AgIn4Ga (space group I4/mcm, No. 140) | r²SCAN | V/N 23.5 Å3/atom
Ba3Gd2IrO9 (space group P-3m1, No. 164) | r²SCAN | CBM effective mass 1.00 m_e
CoTcF6 (space group R-3, No. 148) | r²SCAN+U | effective valence band density of states (300 K) 1e+21 cm^-3 | valence-band separation E_v1 − E_v2 within the VBM spin channel 0.00 eV | absolute VBM↑–VBM↓ separation 1.41 eV
BaAg2Sb2 (space group P4/nmm, No. 129) | r²SCAN+rVV10 | reflectance (λ = 450 nm) 46 % | reflectance (λ = 550 nm) 39 % | reflectance (λ = 633 nm) 35 % | reflectance (λ = 650 nm) 33 %
Ca3Au3In (space group C2/m, No. 12) | r²SCAN | occupation n_5d per Au atom 9.8 | centroid of the occupied Au 5d PDOS (E_F = 0) -4.78 eV | occupation n_5s per In atom 1.6 | centroid of the occupied In 5s PDOS (E_F = 0) -5.46 eV | occupation n_5p per In atom 2.7 | centroid of the occupied In 5p PDOS (E_F = 0) -2.59 eV
Sr2Pd4InGa3 (space group P-4m2, No. 115) | r²SCAN | occupation n_4d per Pd atom 9.4 | centroid of the occupied Pd 4d PDOS (E_F = 0) -3.28 eV | occupation n_5s per In atom 1.2 | centroid of the occupied In 5s PDOS (E_F = 0) -5.63 eV | occupation n_5p per In atom 2.1 | centroid of the occupied In 5p PDOS (E_F = 0) -2.85 eV
CaPdGa2Si (space group Cmcm) | r²SCAN | reflectance (λ = 450 nm) 50 % | reflectance (λ = 550 nm) 50 % | reflectance (λ = 633 nm) 54 % | reflectance (λ = 650 nm) 55 %
RbTlGe2F6 (space group C2/c, No. 15) | r²SCAN | principal EFG component V_zz at the Ge site -18.4 ×10²¹ V/m² | Ge-site field-gradient asymmetry parameter 0.14 | magnitude of C_Q(Ge) 87.3 MHz | position of the highest-frequency peak in the germanium NQR spectrum 14.5 MHz